Simulation summary

When trigonal LaNi2O6 (lanthanum nickel oxide) [P-31m, trigonal] is calculated with r²SCAN+U, the total magnetic moment per atom is 0.11 μB/atom.
When tetragonal Ca2AuSb (calcium gold antimonide) [I4_1/amd, tetragonal] is calculated with r²SCAN+rVV10, the total magnetic moment per atom is 0.00 μB/atom.
When orthorhombic Mo3B2C [Cmmm, orthorhombic] is calculated with DFT-r2SCAN, the total magnetic moment per atom is 0.00 μB/atom.
We ran DFT-r2SCAN on CuMo2O7 [P-1] and found that its total magnetic moment per atom is 0.00 μB/atom.
When V4Fe3Ir4Be5 [P-43m] is calculated with DFT-r2SCAN, the total magnetic moment per atom is 0.00 μB/atom.
When trigonal intermetallic Ru2Ir2Zn [P-3m1, trigonal] is calculated with DFT-r2SCAN, the total magnetic moment per atom is 0.00 μB/atom.
When monoclinic NaSbTe2 [C2/c, monoclinic] is calculated with DFT-r2SCAN, the total magnetic moment per atom is 0.00 μB/atom.
We ran DFT-PBE on monoclinic Cs3PO4 (tricesium phosphate) [P2_1/m, monoclinic] and found that its total magnetic moment per atom is 0.00 μB/atom.